Computed values

Crystal & Space group & System & Theory & Remark & Result \\
\hline
Ge & - & Sr$_\text{Ge}$, 1×10²⁰ cm⁻³ defects in the -2 charge state, Sr displaced on relaxation into an interstitial–vacancy-like pair, without phonon–carrier scattering & HSE06 (partly with r²SCAN force constants) + T-matrix and Boltzmann transport & the same calculation in r2SCAN missed its lab check on dopants that give free carriers; from a small supercell, whose images affect the defect strongly; rough, as an atom is too loosely held to be harmonic & lattice thermal conductivity at 300 K (free paths limited by boundaries to 20 nm) 5.46 W/(m K); lattice thermal conductivity at 300 K (free paths limited by boundaries to 100 nm) 8.83 W/(m K); lattice thermal conductivity at 300 K (free paths limited by boundaries to 1000 nm) 12.2 W/(m K) \\
ZnTe & F-43m & Ge on Te's site, charge -2, no free-carrier scattering, 1e20 defects/cm³ & r²SCAN + T-matrix and Boltzmann transport & this method missed its lab check on dopants that give free carriers; the defect's scattering is probably a little low; the change in the bonds probably reaches beyond the atoms calculated & lattice thermal conductivity at 300 K (free paths limited by boundaries to 20 nm) 2.65 W/(m K); lattice thermal conductivity at 300 K (free paths limited by boundaries to 100 nm) 5.47 W/(m K); lattice thermal conductivity at 300 K (free paths limited by boundaries to 1000 nm) 10.7 W/(m K) \\
4H-SiC & - & Nb$_\text{Si}$, 4H polytype, quasi-cubic Si site, q = -1, spin moment 2 μ$_{B}$, defect density 1e20 cm⁻³, without phonon-carrier scattering, isotropic average & HSE06 (partly with r²SCAN force constants) + T-matrix and Boltzmann transport & the same calculation in r2SCAN missed its lab check on dopants that give free carriers; the defect's scattering is probably a little low; leaves out scattering by the defect's spin or reorientation; rough, as its electronic state depends on the k-points & lattice thermal conductivity at 300 K (with only the defect's force-constant change) 251 W/(m K) \\
Ga1 N1 & - & As$_\text{i}$, charge state +3, free-carrier scattering neglected, defect concentration 1 × 10²⁰ cm⁻³, directionally averaged & HSE06 (partly with r²SCAN force constants) + T-matrix and Boltzmann transport & the same calculation in r2SCAN missed its lab check on dopants that give free carriers; the defect's scattering is probably a little low & lattice thermal conductivity at 300 K (with only the defect's force-constant change, as if it had no mass) 87.8 W/(m K) \\
C & #227 & W$_\text{C}$, net charge -1, 1 unpaired e⁻, 1E20 defects/cc, free-carrier scattering omitted & PBEsol (partly with r²SCAN force constants) + T-matrix and Boltzmann transport & the same calculation in r2SCAN missed its lab check on dopants that give free carriers; leaves out scattering by the defect's spin or reorientation; rough, as its electronic state depends on the k-points; rough, as its distortion may be an artifact of one k-point; the force constants are rough; sensitive to a small gap between the defect's levels & lattice thermal conductivity at 300 K (with only the defect's mass change) 495 W/(m K); lattice thermal conductivity at 300 K (with only the defect's force-constant change) 497 W/(m K) \\
Al1 N1 & - & C$_\text{N}$, 1×10²⁰ cm⁻³ defects in the +5 charge state, C displaced on relaxation into an interstitial–vacancy-like pair, without phonon–carrier scattering & r²SCAN + T-matrix and Boltzmann transport & this method missed its lab check on dopants that give free carriers; the defect's scattering is probably a little low & lattice thermal conductivity at 300 K (perpendicular to c) 98.0 W/(m K); lattice thermal conductivity at 300 K (along c) 96.9 W/(m K) \\
monoclinic HfO2 & P21/c & Cr on Hf's site, charge -1, 3 unpaired electrons, no free-carrier scattering, 1e20 defects/cm³, axes a < b < c & PBEsol (partly with r²SCAN force constants) + T-matrix and Boltzmann transport & the same calculation in r2SCAN missed its lab check on dopants that give free carriers; the defect's scattering is probably a little low; leaves out scattering by the defect's spin or reorientation; the host's anharmonic force constants fit less well than usual & lattice thermal conductivity at 300 K (along a) 11.8 W/(m K); lattice thermal conductivity at 300 K (along b) 13.5 W/(m K); lattice thermal conductivity at 300 K (perpendicular to a and b) 10.2 W/(m K) \\
zinc blende Ge$_{0.5}$Si$_{0.5}$ & - & Au$_\text{Ge}$, modeled as ordered, q = +1 defects at 1E20/cm³, no phonon scattering by electrons or holes & r²SCAN + T-matrix and Boltzmann transport & this method missed its lab check on dopants that give free carriers; rough, as its electronic state depends on the k-points; the real, disordered material conducts heat much less well & lattice thermal conductivity at 300 K (with only the defect's mass change) 46.1 W/(m K); lattice thermal conductivity at 300 K (with only the defect's force-constant change) 25.6 W/(m K) \\
sapphire (Al$_{2}$O$_{3}$) & - & Si$_\text{i}$, charge state +2, free-carrier scattering neglected, defect concentration 1 × 10²⁰ cm⁻³, directionally averaged & PBEsol (partly with r²SCAN force constants) + T-matrix and Boltzmann transport & the same calculation in r2SCAN missed its lab check on dopants that give free carriers; the defect's scattering is probably a little low & lattice thermal conductivity at 300 K (with only the defect's force-constant change, as if it had no mass) 24.1 W/(m K) \\
Ga1 In1 O4 Zn1 & #160 & Sb$_\text{Zn}$, ordered approximant, q = +2 defect with 1 unpaired e⁻, 1E20 defects/cc, free-carrier scattering not included & PBEsol (partly with r²SCAN force constants) + T-matrix and Boltzmann transport & the same calculation in r2SCAN missed its lab check on dopants that give free carriers; the defect's scattering is probably a little low; leaves out scattering by the defect's spin or reorientation; the real, disordered material conducts heat much less well & lattice thermal conductivity at 300 K (perpendicular to c) 17.0 W/(m K); lattice thermal conductivity at 300 K (along c) 12.2 W/(m K) \\
zinc blende BP & #216 & Cr$_\text{B}$, q = -1, n$_{def}$ = 1 × 10²⁰ cm⁻³, no scattering by free carriers & r²SCAN + T-matrix and Boltzmann transport & this method missed its lab check on dopants that give free carriers & lattice thermal conductivity at 300 K (free paths limited by boundaries to 20 nm) 25.6 W/(m K); lattice thermal conductivity at 300 K (free paths limited by boundaries to 100 nm) 54.2 W/(m K); lattice thermal conductivity at 300 K (free paths limited by boundaries to 1000 nm) 93.2 W/(m K) \\
beta-Si$_{3}$N$_{4}$ & - & Fe$_\text{i}$, charge q = 0, 2S = 2, n$_{def}$ = 1×10²⁰ cm⁻³ & PBEsol (partly with r²SCAN force constants) + T-matrix and Boltzmann transport & the same calculation in r2SCAN missed its lab check; leaves out scattering by the defect's spin or reorientation; may not be converged in the phonon mesh; this method makes the pure crystal's conductivity far too high; rough, as an atom is too loosely held to be harmonic & lattice thermal conductivity at 300 K (perpendicular to c) 65.0 W/(m K); lattice thermal conductivity at 300 K (along c) 158 W/(m K) \\
zinc-blende InAs & F-43m & W on In's site, charge +1, 2 unpaired electrons, no free-carrier scattering & r²SCAN + T-matrix and Boltzmann transport & this method missed its lab check on dopants that give free carriers; the defect's scattering is probably a little low; leaves out scattering by the defect's spin or reorientation; the host's gap nearly or wholly closes in this functional & lattice thermal conductivity at 300 K (1e17 defects/cm³) 24.2 W/(m K); lattice thermal conductivity at 300 K (1e18 defects/cm³) 24.1 W/(m K); lattice thermal conductivity at 300 K (1e19 defects/cm³) 23.2 W/(m K); lattice thermal conductivity at 300 K (1e20 defects/cm³) 18.0 W/(m K); lattice thermal conductivity at 300 K (1e21 defects/cm³) 8.75 W/(m K) \\
Si & - & Se$_\text{Si}$, charge q = 0, n$_{def}$ = 1×10²⁰ cm⁻³ & PBEsol (partly with r²SCAN force constants) + T-matrix and Boltzmann transport & the same calculation in r2SCAN missed its lab check; rough, as its electronic state depends on the k-points; the force constants are rough; sensitive to a small gap between the defect's levels & lattice thermal conductivity at 300 K (with only the defect's mass change) 82.9 W/(m K); lattice thermal conductivity at 300 K (with only the defect's force-constant change) 70.2 W/(m K) \\
β-Ga$_{2}$O$_{3}$ & #12 & Br$_\text{O}$, 3-fold O site (2 Ga_oct neighbors), q = +1, no phonon-carrier scattering, isotropic average & HSE06 (partly with r²SCAN force constants) + T-matrix and Boltzmann transport & the same calculation in r2SCAN missed its lab check on dopants that give free carriers; the defect's scattering is probably a little low & lattice thermal conductivity at 300 K (1e17 defects/cm³) 16.2 W/(m K); lattice thermal conductivity at 300 K (1e18 defects/cm³) 16.2 W/(m K); lattice thermal conductivity at 300 K (1e19 defects/cm³) 15.9 W/(m K); lattice thermal conductivity at 300 K (1e20 defects/cm³) 13.6 W/(m K); lattice thermal conductivity at 300 K (1e21 defects/cm³) 7.98 W/(m K) \\
AlSb & F-43m & P on Al's site, charge +1, 1 unpaired electron, no free-carrier scattering, 1e20 defects/cm³ & PBEsol (partly with r²SCAN force constants) + T-matrix and Boltzmann transport & the same calculation in r2SCAN missed its lab check on dopants that give free carriers; the defect's scattering is probably a little low; leaves out scattering by the defect's spin or reorientation; from a small supercell, whose images affect the defect strongly & lattice thermal conductivity at 300 K (free paths limited by boundaries to 20 nm) 3.94 W/(m K); lattice thermal conductivity at 300 K (free paths limited by boundaries to 100 nm) 8.04 W/(m K); lattice thermal conductivity at 300 K (free paths limited by boundaries to 1000 nm) 14.4 W/(m K) \\